Computed values

Crystal & Space group & Case & Method & Remark & Result \\
\hline
HfSiO4 & I41/amd & Ni on Hf's site, charge -2, spin 1, about C2v symmetry, nucleus: Ni with 6 O at 2.07 to 2.20 Å, part of the defect and with the most spin & r²SCAN on HSE06 geometries & not checked against measurements & nickel-61 quadrupolar coupling constant CQ -13.5 MHz \\
monoclinic zirconium dioxide & - & nickel atom occupying a zirconium lattice site, charge 0, spin 1, about C1 symmetry, nucleus: Ni with 6 O at 1.86 to 2.18 Å, part of the defect and with the most spin & PBEsol on HSE06 geometries & not checked against measurements; a lower, rearranged state exists; not a gapped ground state in this method & nickel-61 quadrupolar coupling constant CQ -22.1 MHz \\
hexagonal La2O3 & P-3m1 & Ni on La's site, charge -1, spin 1, about C3v symmetry, nucleus: Ni with 4 O at 2.00 to 2.03 Å, part of the defect and with the most spin & r²SCAN on HSE06 geometries & not checked against measurements & nickel-61 quadrupolar coupling constant CQ 16.1 MHz \\
α-Al2O3 & R-3c & interstitial Ni, charge +1, spin 1/2, about Ci symmetry, nucleus: Ni with 6 O at 2.01 to 2.13 Å and 2 Al at 2.18 Å, part of the defect and with the most spin & DD-PBE0 on HSE06 geometries & not checked against measurements & nickel-61 quadrupolar coupling constant CQ -85.3 MHz \\
anatase TiO2 & I41/amd & Ni on Ti's site, charge -2, spin 1, about D2d symmetry, nucleus: Ni with 6 O at 2.01 to 2.09 Å, part of the defect and with the most spin & r²SCAN on HSE06 geometries & not checked against measurements & nickel-61 quadrupolar coupling constant CQ 3.26 MHz \\
wurtzite aluminum nitride & P63mc & nickel atom occupying an aluminum lattice site, charge +1, spin 1, about C3v symmetry, nucleus: Ni with 4 N at 1.89 to 1.93 Å, part of the defect and with the most spin & HSE06 hybrid DFT & not checked against measurements; may be spin-contaminated & nickel-61 quadrupolar coupling constant CQ 29.7 MHz; EFG asymmetry (Vxx − Vyy)/Vzz 0.00 \\
carbon & Fd-3m & substitutional nickel, charge 0, spin 1, about C3v symmetry, nucleus: Ni with 4 C at 1.76 to 1.77 Å, part of the defect and with the most spin & DD-PBE0 on HSE06 geometries & not checked against measurements & nickel-61 quadrupolar coupling constant CQ 79.8 MHz \\